[DFT-LDA] InLiO (space group P4/mmm), at 5 GPa: DOS near EF (about ±0.2 eV) = 0.134 states/eV per atom
[GGA-PBE] Li3Cu3PAs (space group P3m1): DOS near EF (about ±0.2 eV) = 0.052 states/eV per atom
[r2SCAN+rVV10] Ga2SbCl (space group P-6m2): DOS near EF (about ±0.2 eV) = 0.235 states/eV per atom
[GGA-PBE] trigonal TaMoN (space group P3m1): DOS near EF (about ±0.2 eV) = 0.644 states/eV per atom, avg. Fermi velocity vF = 5.359 10⁵ m/s, Drude plasma energy ħω_p averaged over directions = 6.505 eV, intraband plasma frequency ωp (E ∥ ab) = 6.224 eV, c-axis unscreened plasma energy = 7.032 eV, (ρλ)_avg over directions = 6.853 10⁻¹⁶ Ω m²
[r²SCAN] trigonal MoVS₃Te (space group P3m1): DOS near EF (about ±0.2 eV) = 0.266 states/eV per atom, DOS spin polarization near EF = -61.54 %, largest atomic spin magnetic moment = 0.840 Bohr magnetons
[GGA-PBE] monoclinic Ni₃Ga₄ (space group C2/m): DOS near EF (about ±0.2 eV) = 0.475 states/eV per atom
[PW91] tetragonal CeRhIn₅ (space group P4/mmm): DOS near EF (about ±0.2 eV) = 1.174 states/eV per atom, DOS spin polarization near EF = 48.60 %, largest atomic spin magnetic moment = 0.555 Bohr magnetons [measured: ordered moment = 0.8 μB (for Ce, approximate value)]
[GGA-PBE] tetragonal Sr₂RuNbO₆ (space group P4/mmm): DOS near EF (about ±0.2 eV) = 0.297 states/eV per atom, DOS spin polarization near EF = 3.26 %, largest atomic spin magnetic moment = 0.362 Bohr magnetons
[GGA-PBE] CuPdNiGa (space group F-43m): DOS near EF (about ±0.2 eV) = 0.543 states/eV per atom, avg. Fermi velocity vF = 5.531 10⁵ m/s
[GGA-PBE] cubic AuAgIn (space group F4̄3m): DOS near EF (about ±0.2 eV) = 0.390 states/eV per atom
[MS2] Sb2CuSn (space group Fm-3m) (remark: doubtful): DOS near EF (about ±0.2 eV) = 0.456 states/eV per atom
[r²SCAN] beta-Nb₂N (space group P3̄1m): DOS near EF (about ±0.2 eV) = 0.363 states/eV per atom
[revPBE] AlB2-type MgB₂: DOS near EF (about ±0.2 eV) = 0.236 states/eV per atom, avg. Fermi velocity vF = 8.310 10⁵ m/s
[PW91] β-WP₂: DOS near EF (about ±0.2 eV) = 0.174 states/eV per atom
[GGA-PBEsol] WRuIr2 (space group Pmm2): DOS near EF (about ±0.2 eV) = 0.588 states/eV per atom, avg. Fermi velocity vF = 5.008 10⁵ m/s
[GGA-PBEsol] monoclinic GeCSi₆ (space group Cm), -1.2% biaxial strain in the (100) plane: DOS near EF (about ±0.2 eV) = 0.110 states/eV per atom, energy relative to the unstrained structure = 3.542 meV per atom, ⟨σ∥⟩ (tension positive) = -2.548 GPa
[r²SCAN] hexagonal ScIrSb (space group P6̄2m): DOS near EF (about ±0.2 eV) = 0.487 states/eV per atom
[PBE+D3(BJ)+SOC] tetragonal CuSe (space group P4/nmm), -2.25% uniaxial strain along [100], other dimensions held: DOS near EF (about ±0.2 eV) = 0.656 states/eV per atom, avg. Fermi velocity vF = 4.763 10⁵ m/s
[RPBE] 4H-Au, +0.75% uniaxial strain along [0001] (remark: doubtful: the k-mesh, or the interpolation on it, may be too coarse): DOS near EF (about ±0.2 eV) = 0.295 states/eV per atom
[r²SCAN] trigonal Y₃Si₂I (space group P3̄m1): DOS near EF (about ±0.2 eV) = 0.240 states/eV per atom
[GGA-PBEsol] MoFeB2 (space group Pmc21): DOS near EF (about ±0.2 eV) = 0.627 states/eV per atom, DOS spin polarization near EF = -39.11 %, largest atomic spin magnetic moment = 1.396 Bohr magnetons
[GGA-PBEsol] tetragonal SrCuNiAs₂ (space group I4̄m2), +1.5% biaxial strain in the (110) plane: DOS near EF (about ±0.2 eV) = 0.410 states/eV per atom, energy relative to the unstrained structure = 2.313 meV per atom, ⟨σ∥⟩ (tension positive) = 1.469 GPa
[PBE+D3(BJ)] WHfS4 (space group R3m), on the lattice of WMoS4: DOS near EF (about ±0.2 eV) = 0.165 states/eV per atom
[GGA-PBEsol] trigonal InBNSb (space group P3m1), +2.4% biaxial strain in the (0001) plane, other dimensions held: DOS near EF (about ±0.2 eV) = 0.143 states/eV per atom, energy relative to the unstrained structure = 13.56 meV per atom, ⟨σ∥⟩ (tension positive) = 5.074 GPa
[DFT-LDA] tetragonal Al₂AsN (space group P4/mmm), -3% uniaxial strain along [100]: DOS near EF (about ±0.2 eV) = 0.145 states/eV per atom, energy relative to the unstrained structure = 7.111 meV per atom, uniaxial stress (+ tensile, − compressive) = -6.441 GPa, avg. Fermi velocity vF = 4.914 10⁵ m/s
[GGA-PBEsol] NbS₂, sheet: DOS near EF (about ±0.2 eV) = 0.591 states/eV per atom
[rev-vdW-DF2] bcc Fe (space group Im-3m): DOS near EF (about ±0.2 eV) = 0.981 states/eV per atom, avg. Fermi velocity vF = 4.058 10⁵ m/s, DOS spin polarization near EF = 44.13 %, Hill shear modulus = 94.13 GPa, polycrystalline Young's modulus (Hill) = 245.3 GPa, second-order elastic constant C11 = 302.6 GPa [measured: shear modulus = 84 GPa (α, bcc), Young's modulus = 210 GPa (α, 293 K), C11 = 231.4 GPa (α, single crystal)]
[r²SCAN] trigonal LiAuB₂C₂ (space group P3̄m1), on the lattice of LiAgB2C2: DOS near EF (about ±0.2 eV) = 0.206 states/eV per atom
[DFT-LDA] Pb2CGe (space group P3m1) (remark: doubtful): DOS near EF (about ±0.2 eV) = 0.341 states/eV per atom, avg. Fermi velocity vF = 4.352 10⁵ m/s
[RPBE] Fe3CoB4 (space group Pm), -1.5% uniaxial strain along [010]: DOS near EF (about ±0.2 eV) = 0.668 states/eV per atom, DOS spin polarization near EF = -65.33 %, largest atomic spin magnetic moment = 1.374 Bohr magnetons
[vdW-DF-cx] trigonal NbSbBr (space group P3m1), -0.5% biaxial strain in the (0001) plane: DOS near EF (about ±0.2 eV) = 0.649 states/eV per atom, avg. Fermi velocity vF = 3.676 10⁵ m/s, energy relative to the unstrained structure = 0.436 meV per atom, ⟨σ∥⟩ (tension positive) = -0.803 GPa
[DFT-LDA] orthorhombic NbWGe₂ (space group Pmmm), at 3 GPa: DOS near EF (about ±0.2 eV) = 0.557 states/eV per atom, avg. Fermi velocity vF = 6.423 10⁵ m/s